Simulation summary

Zr2RuPtSb2 (I-42d) by r2SCAN meta-GGA => Sb 5s orbital occupancy per atom 1.5, mean energy of the filled antimony 5s states measured from the valence band edge -9.91 eV, Sb 5p orbital occupancy per atom 3.6, mean energy of the filled antimony 5p states measured from the valence band edge -3.30 eV
monoclinic Fe$_{2}$Cs$_{3}$I$_{8}$ (C2/m, #12) by r2SCAN+U+rVV10 => Cs 5p orbital occupancy per atom 6.0, DOS-weighted average of E − E$_{F}$ over occupied Cs 5p states -8.27 eV, Fe 3d orbital occupancy per atom 6.1, DOS-weighted average of E − E$_{F}$ over occupied Fe 3d states -5.36 eV, I 5p orbital occupancy per atom 5.6, DOS-weighted average of E − E$_{F}$ over occupied I 5p states -2.08 eV
monoclinic BiLa$_{5}$Te$_{5}$ (C2/m, #12) by r2SCAN+rVV10 => La 5d orbital occupancy per atom 2.0, La 4f orbital occupancy per atom 0.2, DOS-weighted average of E − E$_{F}$ over occupied La 4f states -2.36 eV, Bi 6s orbital occupancy per atom 1.5, DOS-weighted average of E − E$_{F}$ over occupied Bi 6s states -10.96 eV, Bi 6p orbital occupancy per atom 3.7
monoclinic C$_{8}$H$_{3}$BrS$_{3}$ (P2$_{1}$/c, #14) by r2SCAN+rVV10 => C 2p orbital occupancy per atom 3.0, H 1s orbital occupancy per atom 0.6, mean energy of the filled hydrogen 1s states measured from the valence band edge -7.16 eV, S 3p orbital occupancy per atom 3.9, mean energy of the filled sulfur 3p states measured from the valence band edge -4.25 eV, Br 4p orbital occupancy per atom 5.0